Simulation summary

Compound, Space group, Case, Theory, Density of states within about 0.2 eV of the Fermi level [states/eV per atom]
tetragonal BiNbO₆Sr₂, "P4/mmm, no. 123", -, GGA-PBE, 0.124
trigonal Hf₂MoN₄Nb, "P3m1, no. 156", "biaxially strained by +1.6% in the (0001) plane, cell otherwise fixed", r²SCAN, 0.523